monoclinic ReCoCa2O6 [P21/c] | PBEsol+U | static k value 22
MgSc2MoO6 [P1] | r2SCAN+U and HSE06 | static k value 16
Ag2SnTeS2 [Imm2] | r2SCAN and r2SCAN+rVV10 | static k value 12
Ta3SBr7 [Cm] | r2SCAN and r2SCAN+rVV10 | static k value 7